{"formula": "NaCuHf2Se5", "sg": "No. 63", "xc": "r2SCAN", "V_zz(Na) [×10²¹ V/m²]": 0.186, "Na-site field-gradient asymmetry parameter": 0.19, "magnitude of e²qQ/h at the Na site [MHz]": 0.468, "highest-frequency Na NQR line [MHz]": 0.235, "V_zz(Cu) [×10²¹ V/m²]": -0.85, "Cu-site field-gradient asymmetry parameter": 0.02}
{"formula": "YZnInTe3", "sg": "Pnma", "xc": "r²SCAN+rVV10", "V_zz(In) [×10²¹ V/m²]": -1.68, "In-site field-gradient asymmetry parameter": 0.61, "magnitude of e²qQ/h at the In site [MHz]": 31.3, "highest-frequency In NQR line [MHz]": 5.05}
{"formula": "Sr3ScAs3", "sg": "Pnma", "xc": "r²SCAN+rVV10", "V_zz(Sc) [×10²¹ V/m²]": -0.88, "Sc-site field-gradient asymmetry parameter": 0.93, "magnitude of e²qQ/h at the Sc site [MHz]": 4.66, "highest-frequency Sc NQR line [MHz]": 0.906}
{"formula": "Ca4SbAsO", "sg": "No. 107", "xc": "r2SCAN", "V_zz(Sb) [×10²¹ V/m²]": -1.75, "Sb-site field-gradient asymmetry parameter": 0.00, "magnitude of e²qQ/h at the Sb site [MHz]": 22.9, "highest-frequency Sb NQR line [MHz]": 6.87, "V_zz(As) [×10²¹ V/m²]": -2.93, "As-site field-gradient asymmetry parameter": 0.00}
{"formula": "Au6In2Sn", "sg": "No. 12", "xc": "r2SCAN", "V_zz(In) [×10²¹ V/m²]": 20.6, "In-site field-gradient asymmetry parameter": 0.31, "magnitude of e²qQ/h at the In site [MHz]": 385, "highest-frequency In NQR line [MHz]": 63.7, "V_zz(Sn) [×10²¹ V/m²]": 19.9, "Sn-site field-gradient asymmetry parameter": 0.58}
{"formula": "Na3RhH4", "sg": "No. 63", "xc": "r2SCAN", "V_zz(Rh) [×10²¹ V/m²]": 18.6, "Rh-site field-gradient asymmetry parameter": 0.04}
{"formula": "PtInGa", "sg": "No. 189", "xc": "r2SCAN", "V_zz(In) [×10²¹ V/m²]": 1.72, "In-site field-gradient asymmetry parameter": 0.79, "magnitude of e²qQ/h at the In site [MHz]": 32.0, "highest-frequency In NQR line [MHz]": 5.06, "V_zz(Ga) [×10²¹ V/m²]": -2.63, "Ga-site field-gradient asymmetry parameter": 0.81}
{"formula": "BiMg30NiO32", "sg": "Pmmm", "xc": "r²SCAN+U", "V_zz(Bi) [×10²¹ V/m²]": -5.31, "Bi-site field-gradient asymmetry parameter": 0.82, "magnitude of e²qQ/h at the Bi site [MHz]": 54.1, "highest-frequency Bi NQR line [MHz]": 8.51, "V_zz(Ni) [×10²¹ V/m²]": 28.5, "Ni-site field-gradient asymmetry parameter": 0.11}
{"formula": "NaAgSiF6", "sg": "P312", "xc": "r2SCAN", "V_zz(Na) [×10²¹ V/m²]": 0.27, "Na-site field-gradient asymmetry parameter": 0.00, "magnitude of e²qQ/h at the Na site [MHz]": 0.671, "highest-frequency Na NQR line [MHz]": 0.336, "V_zz(Ag) [×10²¹ V/m²]": 7.35, "Ag-site field-gradient asymmetry parameter": 0.00}
{"formula": "RbAuSe2S", "sg": "No. 15", "xc": "r²SCAN+rVV10", "V_zz(Rb) [×10²¹ V/m²]": 2.74, "Rb-site field-gradient asymmetry parameter": 0.58, "magnitude of e²qQ/h at the Rb site [MHz]": 8.83, "highest-frequency Rb NQR line [MHz]": 4.66, "V_zz(Se) [×10²¹ V/m²]": 52.5, "Se-site field-gradient asymmetry parameter": 0.68}
{"formula": "Rb2LiTaSe4", "sg": "No. 70", "xc": "r²SCAN+rVV10", "V_zz(Rb) [×10²¹ V/m²]": 3.20, "Rb-site field-gradient asymmetry parameter": 0.78, "magnitude of e²qQ/h at the Rb site [MHz]": 10.3, "highest-frequency Rb NQR line [MHz]": 5.67, "V_zz(Li) [×10²¹ V/m²]": -0.044, "Li-site field-gradient asymmetry parameter": 0.53}
{"formula": "La3ZnO6", "sg": "No. 36", "xc": "r2SCAN", "V_zz(Zn) [×10²¹ V/m²]": 8.18, "Zn-site field-gradient asymmetry parameter": 0.48, "magnitude of e²qQ/h at the Zn site [MHz]": 24.1, "highest-frequency Zn NQR line [MHz]": 6.95}
{"formula": "RbTiSbO4", "sg": "No. 11", "xc": "r2SCAN", "V_zz(Rb) [×10²¹ V/m²]": 4.26, "Rb-site field-gradient asymmetry parameter": 0.76, "magnitude of e²qQ/h at the Rb site [MHz]": 13.8, "highest-frequency Rb NQR line [MHz]": 7.51, "V_zz(Ti) [×10²¹ V/m²]": -1.18, "Ti-site field-gradient asymmetry parameter": 0.38}
{"formula": "ludwigite Ni2MnO2(BO3)", "xc": "r²SCAN+U", "V_zz(Mn) [×10²¹ V/m²]": -5.53, "Mn-site field-gradient asymmetry parameter": 0.92, "magnitude of e²qQ/h at the Mn site [MHz]": 44.1, "highest-frequency Mn NQR line [MHz]": 11.8, "V_zz(B) [×10²¹ V/m²]": 2.75, "B-site field-gradient asymmetry parameter": 0.02}
{"formula": "C24H18BrCo2KO8", "sg": "No. 2", "xc": "r²SCAN+rVV10", "V_zz(K) [×10²¹ V/m²]": -2.05, "K-site field-gradient asymmetry parameter": 0.86, "magnitude of e²qQ/h at the K site [MHz]": 2.98, "highest-frequency K NQR line [MHz]": 1.67, "V_zz(Co) [×10²¹ V/m²]": 15.2, "Co-site field-gradient asymmetry parameter": 0.12}
{"formula": "Mg2Pd8Sn", "sg": "No. 12", "xc": "r2SCAN", "V_zz(Mg) [×10²¹ V/m²]": -0.33, "Mg-site field-gradient asymmetry parameter": 0.38, "magnitude of e²qQ/h at the Mg site [MHz]": 1.59, "highest-frequency Mg NQR line [MHz]": 0.463, "V_zz(Sn) [×10²¹ V/m²]": -6.16, "Sn-site field-gradient asymmetry parameter": 0.67}
{"formula": "AcGeSbO6", "sg": "P-31c", "xc": "r2SCAN", "V_zz(Sb) [×10²¹ V/m²]": 3.20, "Sb-site field-gradient asymmetry parameter": 0.00, "magnitude of e²qQ/h at the Sb site [MHz]": 42.1, "highest-frequency Sb NQR line [MHz]": 12.6, "V_zz(O) [×10²¹ V/m²]": -7.36, "O-site field-gradient asymmetry parameter": 0.93}
{"formula": "YCrPaO6", "sg": "No. 149", "xc": "r2SCAN", "V_zz(Y) [×10²¹ V/m²]": 7.95, "Y-site field-gradient asymmetry parameter": 0.00, "V_zz(Cr) [×10²¹ V/m²]": 8.88, "Cr-site field-gradient asymmetry parameter": 0.00, "magnitude of e²qQ/h at the Cr site [MHz]": 32.2, "highest-frequency Cr NQR line [MHz]": 16.1}
{"formula": "TlCu4F7", "sg": "No. 71", "xc": "r²SCAN+U", "V_zz(Tl) [×10²¹ V/m²]": 5.29, "Tl-site field-gradient asymmetry parameter": 0.17}
{"formula": "Na2ZnSi2O6", "sg": "No. 15", "xc": "r2SCAN", "V_zz(Na) [×10²¹ V/m²]": 1.73, "Na-site field-gradient asymmetry parameter": 0.82, "magnitude of e²qQ/h at the Na site [MHz]": 4.34, "highest-frequency Na NQR line [MHz]": 2.40, "V_zz(Zn) [×10²¹ V/m²]": 4.21, "Zn-site field-gradient asymmetry parameter": 0.32}
{"formula": "Ta2PtSe6", "sg": "C2/m", "xc": "r²SCAN+rVV10", "V_zz(Ta) [×10²¹ V/m²]": 11.8, "Ta-site field-gradient asymmetry parameter": 0.47, "magnitude of e²qQ/h at the Ta site [MHz]": 907, "highest-frequency Ta NQR line [MHz]": 190}
{"formula": "Ba2SrGa2", "sg": "Immm", "xc": "r2SCAN", "V_zz(Ba) [×10²¹ V/m²]": 5.00, "Ba-site field-gradient asymmetry parameter": 0.17, "magnitude of e²qQ/h at the Ba site [MHz]": 28.5, "highest-frequency Ba NQR line [MHz]": 14.3, "V_zz(Sr) [×10²¹ V/m²]": 8.96, "Sr-site field-gradient asymmetry parameter": 0.52}
{"formula": "MgCd4O5", "sg": "No. 87", "xc": "r2SCAN", "V_zz(Mg) [×10²¹ V/m²]": 1.40, "Mg-site field-gradient asymmetry parameter": 0.00, "magnitude of e²qQ/h at the Mg site [MHz]": 6.72, "highest-frequency Mg NQR line [MHz]": 2.02, "V_zz(Cd) [×10²¹ V/m²]": 5.82, "Cd-site field-gradient asymmetry parameter": 0.37}
{"formula": "CsK(OH)I", "sg": "P21/m", "xc": "r²SCAN+rVV10", "V_zz(Cs) [×10²¹ V/m²]": 6.24, "Cs-site field-gradient asymmetry parameter": 0.41, "magnitude of e²qQ/h at the Cs site [MHz]": 0.518, "highest-frequency Cs NQR line [MHz]": 0.109, "V_zz(K) [×10²¹ V/m²]": 1.25, "K-site field-gradient asymmetry parameter": 0.02}